Simulation summary

amorphous InGaZnO<sub>4</sub> with a low mass density of 5.53 g cm⁻³, In atom (neighbours O at 2.03, 2.05, 2.22, 2.26, 2.27 and 2.60 Å; nearest metal Zn at 3.13 Å; 4.59 Å from the defect) at an O vacancy holding one H (charge 0; as H on metal; the missing O was bonded to 2 In and 1 Ga; nearest metals In at 1.7 Å, In at 2.1 Å, Ga at 2.9 Å, Zn at 3.0 Å and Ga at 3.1 Å)
functional: r²SCAN
remark: a learned potential made the glass; it may ionize in a larger cell; this form is never the stable one in HSE06
s-orbital spin population in the atom's PAW sphere: 0.003 electrons
p component of the local spin magnetization in the PAW sphere: 0.000 electrons
d contribution to the atomic spin moment inside the PAW sphere: 0.000 electrons

In-Ga-Zn oxide (amorphous, 3:2:1 metal atomic ratio), In atom (neighbours O at 2.06, 2.06, 2.14, 2.25 and 2.26 Å; nearest metal Ga at 2.89 Å; 2.01 Å from the defect) at an O vacancy with one H 3.4 Å away (charge 0; as H on metal; the missing O was bonded to 2 In and 2 Ga; the metals nearest to the vacant site are Ga at 1.9 Å, In at 2.0 Å, Zn at 2.2 Å, Ga at 2.9 Å and Zn at 3.7 Å)
functional: LAK on r²SCAN geometries
remark: a learned potential made the glass; this form is never the stable one in HSE06
s-orbital spin population in the atom's PAW sphere: 0.010 electrons
p component of the local spin magnetization in the PAW sphere: 0.011 electrons
d contribution to the atomic spin moment inside the PAW sphere: 0.009 electrons

a-GaZnO (Ga:Zn = 1:1), O atom (neighbours Ga at 1.84 Å (which has 4 O), Zn at 1.97 Å (4 O), Zn at 2.02 Å (3 O), Zn at 2.18 Å (4 O); 2.63 Å from the defect) at an O vacancy holding one H (charge 0; as H on metal; the missing O was bonded to 1 Ga and 3 Zn; nearest metals Zn at 1.7 Å, Zn at 2.0 Å, Ga at 2.2 Å, Zn at 2.7 Å and Zn at 3.0 Å)
functional: LAK on r²SCAN geometries
remark: a learned potential made the glass; it may ionize in a larger cell; this form is never the stable one in HSE06
s-orbital spin population in the atom's PAW sphere: 0.010 electrons
p component of the local spin magnetization in the PAW sphere: 0.045 electrons

a-InGaO (In:Ga = 1:2), In atom (neighbours O at 2.06, 2.10, 2.14, 2.18 and 2.28 Å; nearest metal Ga at 3.06 Å; 3.8 Å from the defect) at an O vacancy holding one H (charge 0; as H on metal; the missing O was bonded to 4 In; nearest metals In at 2.0 Å, In at 2.3 Å, In at 2.4 Å, Ga at 3.4 Å and Ga at 3.6 Å)
functional: HSE06 on r²SCAN geometries
remark: a learned potential made the glass; it may ionize in a larger cell; this form is never the stable one in HSE06
s-orbital spin population in the atom's PAW sphere: 0.013 electrons
p component of the local spin magnetization in the PAW sphere: 0.001 electrons
d contribution to the atomic spin moment inside the PAW sphere: 0.001 electrons

In-Ga-Zn oxide (amorphous, 1:1:4 metal atomic ratio), Zn atom (neighbours O at 2.05, 2.09, 2.09 and 2.21 Å; H at 1.89 Å; nearest metal Ga at 2.90 Å; 1.7 Å from the defect) at an O vacancy holding one H (charge 0; as H on metal; the missing O was bonded to 1 Ga and 2 Zn; nearest metals Zn at 1.7 Å, Ga at 1.8 Å, Zn at 2.1 Å, Zn at 3.1 Å and Zn at 3.2 Å)
functional: r²SCAN
remark: a learned potential made the glass; it may ionize in a larger cell; this form is never the stable one in HSE06
s-orbital spin population in the atom's PAW sphere: 0.005 electrons
p component of the local spin magnetization in the PAW sphere: 0.011 electrons
d contribution to the atomic spin moment inside the PAW sphere: 0.018 electrons

In-Ga-Zn oxide (amorphous, 2:3:1 metal atomic ratio), H atom (neighbours In at 1.94 Å (which has 5 O), In at 2.08 Å (4 O); nearest O at 2.59 and 2.65 Å) at an O vacancy holding one H (charge 0; as H on metal; the missing O was bonded to 3 In; nearest metals In at 2.0 Å, In at 2.1 Å, Ga at 2.4 Å, In at 2.6 Å and Ga at 3.1 Å)
functional: LAK on r²SCAN geometries
remark: a learned potential made the glass; it may ionize in a larger cell; this form is never the stable one in HSE06
s-orbital spin population in the atom's PAW sphere: 0.010 electrons

a-InZnO (In:Zn = 2:1), H atom (neighbours In at 1.82 Å (which has 4 O), In at 2.01 Å (5 O); nearest O at 2.74 and 2.82 Å) at an O vacancy holding one H (charge 0; as H on metal; the missing O was bonded to 3 In; nearest metals In at 2.1 Å, In at 2.2 Å, In at 2.8 Å, In at 2.9 Å and In at 3.5 Å)
functional: LAK on r²SCAN geometries
remark: a learned potential made the glass; the structure isn't a minimum in HSE06; this form is never the stable one in HSE06
s-orbital spin population in the atom's PAW sphere: 0.008 electrons

a-InZnO (In:Zn = 1:5), O atom (neighbours Zn at 1.99 Å (which has 4 O), Zn at 2.01 Å (3 O), Zn at 2.02 Å (4 O), In at 2.19 Å (5 O); 2.57 Å from the defect) at an O vacancy with one H 3.3 Å away (charge 0; as H on metal; the missing O was bonded to 4 Zn; the metals nearest to the vacant site are In at 1.8 Å, Zn at 2.0 Å, Zn at 2.1 Å, In at 2.5 Å and Zn at 3.4 Å)
functional: LAK on r²SCAN geometries
remark: a learned potential made the glass; it may ionize in a larger cell; this form is never the stable one in HSE06
s-orbital spin population in the atom's PAW sphere: 0.008 electrons
p component of the local spin magnetization in the PAW sphere: 0.057 electrons

a-GaZnO (Ga:Zn = 5:1), Ga atom (neighbours O at 1.86, 1.93 and 1.99 Å; nearest metal Ga at 2.94 Å; 3.07 Å from the defect) with the most spin in its sphere at an O vacancy holding one H (charge 0; as H on metal; the missing O was bonded to 2 Ga and 1 Zn; nearest metals Ga at 1.6 Å, Zn at 2.1 Å, Ga at 2.8 Å, Ga at 3.1 Å and Ga at 3.2 Å)
functional: LAK on r²SCAN geometries
remark: a learned potential made the glass; this form is never the stable one in HSE06
s-orbital spin population in the atom's PAW sphere: 0.201 electrons
p component of the local spin magnetization in the PAW sphere: 0.097 electrons
d contribution to the atomic spin moment inside the PAW sphere: 0.004 electrons

In-Ga-Zn oxide (amorphous, 4:1:1 metal atomic ratio), O atom (neighbours In at 2.15 Å (which has 4 O), In at 2.22 Å (5 O), In at 2.27 Å (6 O), In at 2.31 Å (6 O); 2.85 Å from the defect) at an O vacancy with one H 2.9 Å away (charge 0; as H on metal; the missing O was bonded to 3 In and 1 Zn; the metals nearest to the vacant site are In at 2.1 Å, In at 2.2 Å, Zn at 2.3 Å, In at 2.3 Å and In at 3.6 Å)
functional: LAK on r²SCAN geometries
remark: a learned potential made the glass; it may ionize in a larger cell; this form is never the stable one in HSE06
s-orbital spin population in the atom's PAW sphere: 0.005 electrons
p component of the local spin magnetization in the PAW sphere: 0.049 electrons

amorphous In-Ga-Zn oxide (In:Ga:Zn = 5:1:6), In atom (neighbours O at 2.08, 2.10, 2.18 and 2.35 Å; H at 1.78 Å; nearest metal Zn at 3.07 Å; 1.78 Å from the defect) at an O vacancy with one H 2.7 Å away (charge 0; as H on metal; the missing O was bonded to 2 In and 2 Zn; the metals nearest to the vacant site are In at 2.0 Å, Zn at 2.0 Å, In at 2.2 Å, Zn at 2.7 Å and Ga at 3.6 Å)
functional: HSE06 on r²SCAN geometries
remark: a learned potential made the glass; this form is never the stable one in HSE06
s-orbital spin population in the atom's PAW sphere: -0.003 electrons
p component of the local spin magnetization in the PAW sphere: 0.006 electrons
d contribution to the atomic spin moment inside the PAW sphere: 0.007 electrons

In-Ga-Zn oxide (amorphous, 1:2:1 metal atomic ratio), In atom (neighbours O at 2.08, 2.12, 2.22, 2.26 and 2.34 Å; nearest metal Ga at 2.98 Å; 3.16 Å from the defect) at an O vacancy holding one H (charge 0; as H on metal; the missing O was bonded to 2 In and 1 Ga; nearest metals Ga at 2.0 Å, In at 2.1 Å, In at 2.2 Å, In at 3.2 Å and Zn at 3.3 Å)
functional: r²SCAN
remark: a learned potential made the glass; it may ionize in a larger cell; this form is never the stable one in HSE06
s-orbital spin population in the atom's PAW sphere: 0.037 electrons
p component of the local spin magnetization in the PAW sphere: 0.016 electrons
d contribution to the atomic spin moment inside the PAW sphere: 0.004 electrons

a-InZnO (In:Zn = 5:1), In atom (neighbours O at 2.04, 2.08, 2.08 and 2.18 Å; H at 2.43 Å; nearest metal In at 2.99 Å; 2.21 Å from the defect) at an O vacancy holding one H (charge 0; as H on metal; the missing O was bonded to 3 In; nearest metals In at 2.1 Å, In at 2.1 Å, In at 2.2 Å, In at 3.1 Å and Zn at 3.5 Å)
functional: LAK on r²SCAN geometries
remark: a learned potential made the glass; the structure isn't a minimum in HSE06; it may ionize in a larger cell; this form is never the stable one in HSE06
s-orbital spin population in the atom's PAW sphere: 0.023 electrons
p component of the local spin magnetization in the PAW sphere: 0.029 electrons
d contribution to the atomic spin moment inside the PAW sphere: 0.014 electrons

a-GaZnO (Ga:Zn = 1:5), Zn atom (neighbours O at 1.96, 1.97 and 2.22 Å; nearest metal Zn at 2.60 Å; 2.19 Å from the defect) with the most spin in its sphere at an O vacancy holding one H (charge 0; as H on metal; the missing O was bonded to 4 Zn; nearest metals Zn at 1.9 Å, Zn at 1.9 Å, Zn at 2.2 Å, Zn at 2.7 Å and Zn at 2.9 Å)
functional: LAK on r²SCAN geometries
remark: a learned potential made the glass; it may ionize in a larger cell; this form is never the stable one in HSE06
s-orbital spin population in the atom's PAW sphere: 0.080 electrons
p component of the local spin magnetization in the PAW sphere: 0.057 electrons
d contribution to the atomic spin moment inside the PAW sphere: 0.005 electrons

In-Ga-Zn oxide (amorphous, 1:4:1 metal atomic ratio), Ga atom (neighbours O at 1.84, 1.86 and 1.86 Å; nearest metal Ga at 2.66 Å; 1.75 Å from the defect) with the most spin in its sphere at an O vacancy with one H 3.0 Å away (charge 0; as a hydroxyl; the missing O was bonded to 1 In and 2 Ga; the metals nearest to the vacant site are Ga at 1.4 Å, In at 1.7 Å, Ga at 1.7 Å, Ga at 3.3 Å and Ga at 3.4 Å)
functional: r²SCAN
remark: a learned potential made the glass; it may ionize in a larger cell
s-orbital spin population in the atom's PAW sphere: 0.088 electrons
p component of the local spin magnetization in the PAW sphere: 0.070 electrons
d contribution to the atomic spin moment inside the PAW sphere: 0.006 electrons

In-Ga-Zn oxide (amorphous, 2:1:3 metal atomic ratio), In atom (neighbours O at 2.09, 2.12, 2.18, 2.19 and 2.31 Å; H at 2.06 Å; nearest metal Zn at 3.12 Å; 2.06 Å from the defect) at an O vacancy holding one H (charge 0; as H on metal; the missing O was bonded to 1 In and 2 Zn; nearest metals Zn at 1.9 Å, In at 2.2 Å, Zn at 2.2 Å, In at 2.8 Å and Zn at 3.1 Å)
functional: HSE06 on r²SCAN geometries
remark: a learned potential made the glass; it may ionize in a larger cell; this form is never the stable one in HSE06
s-orbital spin population in the atom's PAW sphere: 0.003 electrons
p component of the local spin magnetization in the PAW sphere: 0.005 electrons
d contribution to the atomic spin moment inside the PAW sphere: 0.003 electrons

In-Ga-Zn oxide (amorphous, 3:1:1 metal atomic ratio), In atom (neighbours O at 2.09, 2.09, 2.16 and 2.24 Å; H at 2.23 Å; nearest metal Ga at 2.83 Å; 2.1 Å from the defect) at an O vacancy with one H 3.0 Å away (charge 0; as H on metal; the missing O was bonded to 2 In, 1 Ga and 1 Zn; the metals nearest to the vacant site are In at 2.0 Å, In at 2.1 Å, In at 2.5 Å, Zn at 2.6 Å and Ga at 3.2 Å)
functional: LAK on r²SCAN geometries
remark: a learned potential made the glass; this form is never the stable one in HSE06
s-orbital spin population in the atom's PAW sphere: 0.045 electrons
p component of the local spin magnetization in the PAW sphere: 0.038 electrons
d contribution to the atomic spin moment inside the PAW sphere: 0.008 electrons

In-Ga-Zn oxide (amorphous, 1:1:2 metal atomic ratio), Zn atom (neighbours O at 1.93, 1.96, 2.01 and 2.01 Å; nearest metal Zn at 2.68 Å; 3.13 Å from the defect) at an O vacancy holding one H (charge 0; as H on metal; the missing O was bonded to 1 In and 2 Zn; nearest metals Zn at 1.7 Å, Zn at 2.0 Å, In at 2.3 Å, Zn at 3.0 Å and Zn at 3.1 Å)
functional: HSE06 on r²SCAN geometries
remark: a learned potential made the glass; this form is never the stable one in HSE06
s-orbital spin population in the atom's PAW sphere: 0.001 electrons
p component of the local spin magnetization in the PAW sphere: 0.001 electrons
d contribution to the atomic spin moment inside the PAW sphere: 0.001 electrons

a-InGaO (In:Ga = 1:5), In atom (neighbours O at 2.12, 2.15, 2.16, 2.20, 2.22 and 2.26 Å; nearest metal Ga at 3.09 Å; 4.85 Å from the defect) at an O vacancy holding one H (charge 0; as H on metal; the missing O was bonded to 1 In and 2 Ga; nearest metals Ga at 1.9 Å, In at 2.2 Å, Ga at 2.3 Å, Ga at 3.1 Å and Ga at 3.5 Å)
functional: LAK on r²SCAN geometries
remark: a learned potential made the glass; this form is never the stable one in HSE06
s-orbital spin population in the atom's PAW sphere: 0.003 electrons
p component of the local spin magnetization in the PAW sphere: 0.002 electrons
d contribution to the atomic spin moment inside the PAW sphere: 0.001 electrons

In-Ga-Zn oxide (amorphous, 2:1:1 metal atomic ratio), In atom (neighbours O at 2.08, 2.15, 2.18, 2.18, 2.22 and 2.30 Å; nearest metal Zn at 2.93 Å; 4.99 Å from the defect) at an O vacancy holding one H (charge 0; as H on metal; the missing O was bonded to 2 In and 1 Ga; nearest metals In at 1.7 Å, Ga at 2.0 Å, In at 2.2 Å, Zn at 3.8 Å and In at 3.9 Å)
functional: r²SCAN
remark: a learned potential made the glass; it may ionize in a larger cell; this form is never the stable one in HSE06
s-orbital spin population in the atom's PAW sphere: 0.001 electrons
p component of the local spin magnetization in the PAW sphere: 0.000 electrons
d contribution to the atomic spin moment inside the PAW sphere: 0.000 electrons

amorphous Ga-Zn oxide (Ga:Zn = 2:1), O atom (neighbours Ga at 1.86 Å (which has 3 O), Zn at 1.92 Å (4 O), Ga at 1.94 Å (5 O); 4.65 Å from the defect) at an O vacancy holding one H (charge 0; as H on metal; the missing O was bonded to 3 Ga; nearest metals Ga at 2.2 Å, Ga at 2.3 Å, Ga at 2.4 Å, Ga at 2.7 Å and Zn at 3.0 Å)
functional: r²SCAN
remark: a learned potential made the glass; this form is never the stable one in HSE06
s-orbital spin population in the atom's PAW sphere: 0.008 electrons
p component of the local spin magnetization in the PAW sphere: 0.090 electrons

In-Ga-Zn oxide (amorphous, 2:1:2 metal atomic ratio), H atom (neighbours Ga at 1.59 Å (which has 3 O), Zn at 1.76 Å (3 O); nearest O at 2.61 and 2.67 Å) at an O vacancy with one H 3.3 Å away (charge 0; as H on metal; the missing O was bonded to 1 In, 1 Ga and 1 Zn; the metals nearest to the vacant site are In at 1.7 Å, Zn at 2.1 Å, In at 2.2 Å, Ga at 3.4 Å and In at 3.5 Å)
functional: LAK on r²SCAN geometries
remark: a learned potential made the glass; this form is never the stable one in HSE06
s-orbital spin population in the atom's PAW sphere: 0.000 electrons

amorphous In-Ga-Zn oxide (In:Ga:Zn = 5:1:3), O atom (neighbours Ga at 1.79 Å (which has 3 O), In at 2.04 Å (4 O), Zn at 2.09 Å (3 O); 1.66 Å from the defect) at an O vacancy holding one H (charge 0; as H on metal; the missing O was bonded to 1 Ga and 2 Zn; nearest metals Zn at 1.6 Å, Zn at 2.0 Å, Ga at 2.3 Å, In at 3.1 Å and Ga at 3.4 Å)
functional: r²SCAN
remark: a learned potential made the glass; it may ionize in a larger cell; this form is never the stable one in HSE06
s-orbital spin population in the atom's PAW sphere: 0.007 electrons
p component of the local spin magnetization in the PAW sphere: 0.064 electrons

a-InZnO (In:Zn = 1:1), In atom (neighbours O at 2.01, 2.03 and 2.14 Å; nearest metal Zn at 2.88 Å; 2.89 Å from the defect) with the most spin in its sphere at an O vacancy holding one H (charge 0; as H on metal; the missing O was bonded to 1 In and 2 Zn; nearest metals Zn at 1.6 Å, In at 2.1 Å, Zn at 2.3 Å, In at 2.9 Å and Zn at 3.4 Å)
functional: r²SCAN
remark: a learned potential made the glass; this form is never the stable one in HSE06
s-orbital spin population in the atom's PAW sphere: 0.088 electrons
p component of the local spin magnetization in the PAW sphere: 0.087 electrons
d contribution to the atomic spin moment inside the PAW sphere: 0.005 electrons

amorphous In-Ga-Zn oxide (In:Ga:Zn = 4:2:3), O atom (neighbours Zn at 1.90 Å (which has 4 O), Zn at 1.95 Å (4 O), In at 2.00 Å (4 O); 2.76 Å from the defect) at an O vacancy holding one H (charge 0; as H on metal; the missing O was bonded to 3 In; nearest metals In at 2.0 Å, In at 2.0 Å, In at 2.3 Å, Zn at 2.8 Å and Zn at 3.0 Å)
functional: LAK on r²SCAN geometries
remark: a learned potential made the glass; it may ionize in a larger cell; this form is never the stable one in HSE06
s-orbital spin population in the atom's PAW sphere: 0.004 electrons
p component of the local spin magnetization in the PAW sphere: 0.071 electrons